B in fcc Ag at the Σ = 11 symmetric tilt boundary, GB plane (113), rotation axis [1-10], Γ = 1/0.70 atoms/nm² by r²SCAN (remark: not checked against measurements) → free-surface segregation energy from an interstitial site in bulk Ag (negative if bound) (solute at its most stable site on either fracture surface) -0.23 eV